DFT results

clean (110) surface of tungsten, reaction SiMe3(NEt2) → SiMe3* + NEt2* (SiMe3(NEt2) = (diethylamino)trimethylsilane), 1.13 nm² supercell by RPBE//r2SCAN+rVV10 (remark: r2SCAN+rVV10 missed its lab check on barriers) -> surface reaction barrier starting from the adsorbed state 1.17 eV, transition-state energy referenced to the reactants at infinite separation 2.19 eV
elementary step CHCHCHCCCHO* + O* → CHCHCHCCCO* + OH* on Ru(10-11) by harmonic transition-state theory on RPBE//rev-vdW-DF2 -> log10 of the forward rate constant in s⁻¹ at 200 °C, per site at unit coverages -7.4, log10 of the forward rate constant in s⁻¹ at 300 °C, per site at unit coverages -3.8, log10 of the forward rate constant in s⁻¹ at 400 °C, per site at unit coverages -1.3, 300 °C reverse rate constant per site at unit coverages, log10(k/s⁻¹) 1.6
cleavage of the Si–O bond by NH3 in water for the Si(OH)3-OSiH3 cluster model of SiO2, 1 M etchant, 3 more waters treated explicitly, associative channel by PBE0-D3(BJ)/SMD//B3LYP-D4 (remark: this method missed its lab check) -> Gibbs energy of activation at 25 °C taken as the largest increase from the reactants or any preceding minimum 107.9 kJ/mol, log10 of the Eyring rate constant per bond (s⁻¹) at 25 °C and 1 M etchant -6.1
InGaZnO4 in a low-density amorphous state at 4.75 g/cm³, O atom (bonded to 1 In, 1 Ga and 1 Zn; 3.97 Å from the defect) at an O vacancy holding two H (charge 0; as two H on metals; the missing O was bonded to 1 Ga and 2 Zn; nearest metals Ga at 1.8 Å, Zn at 2.0 Å, Zn at 2.8 Å, In at 2.9 Å and Ga at 3.7 Å) by DFT-r2SCAN (remark: not checked against measurements; a learned potential made the glass; with the core hole its sign may differ) -> O 1s BE shift (initial state only) vs. mean O BE of the defect-free film -0.32 eV, initial-state O 1s core-level binding energy shift relative to the same atom in the defect-free structure -0.03 eV
aqueous-phase Si-N cleavage by HF + H3PO4 in Si(OH)3-N(SiH3)2 (SiN cluster model), associative reaction path, 1 M etchant as a preformed complex, 3 added explicit waters by PBE0-D3(BJ)/SMD//B3LYP-D4 (remark: this method missed its lab check; ωB97M-V's Si-N barriers are far below those from measured etch rates) -> Gibbs energy of activation at 25 °C taken as the largest increase from the reactants or any preceding minimum 57.2 kJ/mol, log10 of the Eyring rate constant per bond (s⁻¹) at 25 °C and 1 M preassociated etchant 2.8
GaPdSc (space group Pnma), r2SCAN-optimized geometry with lattice parameters b < a < c by DFT-PBEsol -> Sharvin conductance per unit area through the (111) plane 0.599 ×10¹⁵ S/m²
cubic boron monophosphide, In-for-B substitution (InB), neutral defects at 1e20 cm⁻³ by HSE06 (partly with r2SCAN force constants) + T-matrix and Boltzmann transport (remark: the same calculation in r2SCAN missed its lab check; from a small supercell, whose images affect the defect strongly) -> mean phonon-defect scattering rate τ⁻¹ at 1.5 THz from the mass perturbation VM alone 0.46 ns⁻¹, mean phonon-defect scattering rate τ⁻¹ at 2 THz from the mass perturbation VM alone 1.7 ns⁻¹, mean phonon-defect scattering rate τ⁻¹ at 3 THz from the mass perturbation VM alone 17 ns⁻¹, mean phonon-defect scattering rate τ⁻¹ at 4 THz from the mass perturbation VM alone 210 ns⁻¹, mean phonon-defect scattering rate τ⁻¹ at 6 THz from the mass perturbation VM alone 140 ns⁻¹, mean phonon-defect scattering rate τ⁻¹ at 8 THz from the mass perturbation VM alone 77 ns⁻¹
individual Ti atom on a substrate-free, vacancy-free h-BN single layer by RPBE on r2SCAN+rVV10 geometries (remark: the same calculation in r2SCAN+rVV10 missed its lab check) -> binding energy at the most stable site, relative to the free atom (positive = bound) 0.37 eV, ETS (through-sheet penetration, free atom = 0) 3.83 eV
extra N atom at an interstitial site in a stack of monoclinic HfO2(001) between Ti3AlC(001) electrodes, outer atomic plane of the electrode at interface 1, 7.5·10¹³ per square centimeter by LAK (remark: one site in one model) -> Q_Bader(N) -2.24 e
unimolecular decomposition of the free H2SO4 cation to H + HOSO3⁺, parent molecule: sulfuric acid by ωB97M-V//ωB97X-D3(BJ) (remark: not checked against measurements) -> E_diss at 0 K 5.10 eV
excess Si atom in non-crystalline Ti35Al15N50, relaxation started from the biggest holes in the network, averaged over sites by RPBE on r2SCAN geometries (remark: not checked against measurements; a learned potential made the glass) -> incorporation energy with respect to bulk Si 0.79 eV
reaction H2O* + Cl* → HCl* + OH* on Si/Ti-terminated C54-TiSi2(131) (axes a < b < c) by optB88-vdW//rev-vdW-DF2 (remark: the same calculation in rev-vdW-DF2 missed its lab check; freeing the products takes more than this barrier; a reactant or product has no intact minimum) -> activation energy Ea (reference: reactants adsorbed separately) 1.31 eV
amorphous InGaZnO_x (In/Ga/Zn molar ratio 3/2/1), In atom (bonded to 6 O at 2.10 to 2.45 Å), quenched, defect-free, sample ID 2 by LAK on r2SCAN geometries (remark: such values missed their lab check, which had only other elements; a learned potential made the glass) -> QCC C_Q for In-115 -244 MHz
amorphous InGaZnO_x (In/Ga/Zn molar ratio 10/1/1), In atom (bonded to 6 O and 1 H; to 6 O without the defect; 2.11 Å from the defect) at interstitial H (charge -1; as H on metal; nearest metals Zn at 1.8 Å, In at 2.0 Å, In at 2.1 Å, Zn at 3.2 Å and In at 3.3 Å) by LAK on r2SCAN geometries (remark: such values missed their lab check, which had only other elements; a learned potential made the glass; usually not the lowest form at this charge) -> QCC C_Q for In-115 -236 MHz
diamond cubic elemental silicon (space group Fd-3m), interstitial H atom complexed with a substitutional Ag atom (H_i–Ag_Si), charge -1, spin 1/2, about Cs symmetry, nucleus: Si with 3 Si at 2.32 to 2.36 Å and 1 Ag at 2.46 Å, with the most spin, mean of 2 alike by DD-PBE0 on HSE06 geometries (remark: not fully relaxed) -> Voronoi spin population of the atom 0.193 electrons
cleavage of the Si-N bond in Si(OH)3-NHSiH3 (Si3N4 cluster model) by aqueous F⁻ in the presence of NH4⁺, associative reaction path, 1 M etchant as a preformed complex, 3 added explicit waters by ωB97M-V/SMD//B3LYP-D4 (remark: this method missed its lab check) -> ΔE_elec of the product complex vs. separated reactants -68.1 kJ/mol
AlN(0001), with NH2 on three in four of the top Al atoms and NH3 on the rest, reaction N-H* + RuCpEt(CO)2 → N-Ru(C5H5)(CO)2* + C2H6 (RuCpEt(CO)2 = dicarbonyl(cyclopentadienyl)(ethyl)ruthenium), 1.00 nm² cell by ωB97M-V//r2SCAN+rVV10 (remark: not checked against measurements; the polar slab has an unscreened field) -> reaction energy from the separated reactants to the adsorbed products 0.01 eV, overall reaction energy, separated reactants to separated products 0.36 eV, energy required to desorb the gaseous product 0.36 eV
Al2Ni6Y3 (space group Im-3m), r²SCAN geometry by LAK + Boltzmann transport with a constant mean free path (remark: not checked against measurements) -> transverse Lorentz-force magnetoresistance Δρ/ρ (mean over three axes, B × MFP = 100 T nm) 3.5 %, transverse Lorentz-force magnetoresistance Δρ/ρ (mean over three axes, B × MFP = 1000 T nm) 67 %, orbital Δρ/ρ (B ∥ I, three-axis average, Bℓ = 100 T nm) 2.2 %, orbital Δρ/ρ (B ∥ I, three-axis average, Bℓ = 1000 T nm) 34 %
4H-SiC (space group P63mc), Cl on C's site next to P on C's site, 4H polytype, charge -1, C1 symmetry, local vibrational mode: the highest of 2, in a phonon gap by PBEsol at r2SCAN's lattice (remark: its lab check passed, but had no case like this) -> harmonic wavenumber ν̃ 643 cm⁻¹
Pca2_1 ZrO2 (101) slab in vacuum (8 cation layers), polar axis [001], H2O-covered surfaces (2 H2O/37 Å² each) by LDA on r2SCAN+rVV10 geometries (remark: the same calculation in r2SCAN+rVV10 missed its lab check; includes the effect of the field from its faces' net charge; it may have no barrier to the lower form; only metastable) -> adsorption energy per H2O relative to the bare film (negative if favorable) -1.974 eV
a-Si:H with 10 at.% H (H12Si108 model), reaction Si-Si + NH3 → Si-NH2 + H-Si of one molecule with one Si-Si bond, at one 2.45 Å bond picked for a low product, with the attacked Si bonded to 1 H and 3 Si, and the leaving Si to 4 Si at angles of 109°, 119° and 122° to the bond by PBE0-D3(BJ) on r2SCAN+rVV10 geometries (remark: barely checked against measurements; a learned potential made the glass; some cells of the glass have a lower form; probably about 0.2 eV too low, to judge by coupled cluster on molecules; the highest of 2 saddles; the energy may include a settling of the glass) -> energy of the activated complex relative to the free gas and the bare glass 0.13 eV
gas-phase reaction La(dmap)3 + H2O → La(OH)(dmap)2 + Hdmap, dmap: 1-dimethylamino-2-propoxo by r2SCAN-D4//PBE0-D3(BJ) (remark: not checked against measurements; the saddle lies below the separated products; the reactants first form a complex; the barrier from the reactants' complex may be much higher) -> one-step barrier height in enthalpy at 298 K with respect to the free reactants -64.8 kJ/mol
orthorhombic (Pca2_1) Hf0.5Zr0.5O2(001) ferroelectric capacitor with Mo(110) electrodes at zero bias, 8 cation planes thick, ordered alloy, bcc Mo strained to fit the film, abrupt single-domain model, polarization counted from cubic fluorite, with W in place of all the outermost cations and 1 O added for each outermost cation at its top interface, polarized away from the top interface, planes counted from the interface that the polarization points away from by r2SCAN+rVV10 (remark: not checked against measurements; the film became distorted at an interface) -> out-of-plane polar cation–anion displacement in cation layer 7 0.24 angstrom
an isolated pair of neutral B and Kr atoms, lowest electronic state found, the interaction energy over the bare nuclei's repulsion by scalar-relativistic r2SCAN (remark: not checked against measurements) -> screening function at r = 2.6 Å 0.000101, screening function at r = 2.8 Å 3.18e-05, screening function at r = 3 Å -4.01e-06
gas-phase dissociative electron attachment e⁻ + GeMe2F2 → GeMe2F⁻ + F by ωB97M-V//ωB97X-D3(BJ) (remark: not checked against measurements) -> thermochemical reaction threshold ΔE(0 K) 3.93 eV
HfSiO4 (space group I41/amd), Ge on Hf's site, charge -1, spin 1/2, about C2v symmetry, nucleus: Si with 4 O at 1.62 to 1.63 Å, 3.5 Å from the atom with the most spin, mean of 2 alike by DFT-HSE06 (remark: this charge is never the stable one) -> Voronoi spin population of the atom 0.006 electrons, s-orbital spin population in the atom's PAW sphere 0.002 electrons, Np↑ − Np↓ in the atom's PAW sphere 0.004 electrons, Nd↑ − Nd↓ in the atom's PAW sphere 0.002 electrons
amorphous Al2O3 with 7.2 OH per nm², reaction Mo(C6H6)2 → Mo(C6H6)* + C6H6 at a full inhibitor layer of bis(dimethylamino)dimethylsilane (bound by SiMe2(NMe2)2 + H* → SiC4H12N* + C2H7N; 1.8 per nm²), less one molecule per cell,, 1.11 nm² cell, gas at 10 Pa by transition-state theory on optB88-vdW//r2SCAN+rVV10 (remark: not checked against measurements; from a constrained structure, not a true saddle; one patch of a glass that a learned potential made; the slab has a lower form; the true top may be higher; with estimated vibrations) -> Arrhenius activation energy Ea with the adsorbed state as initial state, T = 250 °C 0.96 eV, base-10 logarithm of the unimolecular rate constant from the adsorbed state in s⁻¹ at 250 °C 4.3
As4Nb5Pd4 (space group I4/m), r²SCAN geometry by r2SCAN + Boltzmann transport with a constant mean free path (remark: this method missed its lab check) -> effective carrier density derived from the magnitude of the averaged Hall coefficient at 295 K 1.65 ×10²² cm⁻³, Hall mobility at 295 K divided by the mean free path in nm 1.46 cm² V⁻¹ s⁻¹
H⁻ production by DEA to gas-phase SnH3(SH) with SnH2(SH) as the neutral fragment by CCSD(T)//ωB97X-D3(BJ) (remark: not checked against measurements) -> thermochemical reaction threshold ΔE(0 K) 2.40 eV
InAl7N8 (space group Cm), Cr on Al's site, an ordered alloy, on the 4b site with 4 N neighbours at a mean 1.89 Å by DFT-HSE06 (remark: a charge may not be stable; this method missed its lab check) -> highest stable charge state 2 e
the gas-phase ligand exchange Ir(MeCp)(cod) + Al(CH3)3 → Ir(CH3)(cod) + Al(MeCp)(CH3)2, cod: 1,5-cyclooctadiene by ωB97M-V//ωB97X-D3(BJ) (remark: not checked against measurements; the saddle lies below the separated products; part of the path wasn't followed, so the barrier may be higher) -> ΔH‡ (298 K, singlet path, vs. separated reactants) 42.9 kJ/mol
β-Si3N4 (space group P63/m), C on Si's site next to interstitial H, net spin 1 μB at charge 0 and 0 μB at charge -1, in a metastable form at charge 0 by DFT-HSE06 (remark: it has rearranged away from the named sites; one charge is never the lowest (negative U); from an extrapolated curve; such barriers missed their lab check, and real ones can be far lower) -> classical hole capture barrier at charge -1 from the configuration coordinate diagram 0.29 eV